Calculated properties

r2SCAN molecular dynamics predicts that the recoil ejection of SiH3 from the surface of Si(111), with one H on each top Si atom, then modified (added H: 5.2 per nm²) (single trajectory, recoil energy 3.931 eV, whole SiH3 group kicked along the outward surface normal, 1 Si–Si bond to the surface, group's Si atom 0.55 Å below the topmost atom, 1.15 nm² cell, 0 K) has a maximum retarding force on the recoiling SiH3 fragment of 2.07 eV/Å, a SiH3 displacement along the outward normal at peak force of 0.68 Å, an off-normal angle of the SiH3 trajectory as it gets clear of the surface of 2 degrees, an in-plane translational energy of SiH3 on leaving the surface of 0.00 eV, a rovibrational kinetic energy of SiH3 as it clears the surface of 0.00 eV and an E_kin of the slab at the instant the ejected SiH3 clears the surface of 0.29 eV.